## hydroxylated m-HfO₂(-111) with terminal and bridging OH coverages of 2.3 and 2.3 nm⁻², C atom (in C5CrO5; bonded to O and Cr; C-O 1.14 Å, C-Cr 1.93 Å; one of 4 alike) of the adsorbed product of the step Cr(CO)6 → Cr(CO)5* + CO, coverage 0.76 × 10¹⁴ cm⁻²
r²SCAN on r²SCAN+rVV10 geometries results
remark: the product may have lower forms; less sure, as electrons probably drifted into a level that the hole pulls down
final-state partial charge on C from Bader analysis, including the charge of the core hole: 0.43 e
adsorbate Bader electron gain in the core-hole state (overstates charge transfer): 0.15

## Al₃Ru₂ in I4/mmm, Cᵢ migration, at the highest-energy saddle point for 3D diffusion, C coordinated by 1 Ru and 3 Al
DFT (r2SCAN) results
partial charge on carbon from Bader analysis: -2.05 e
volume of the C atom's Bader basin: 13.2 Å³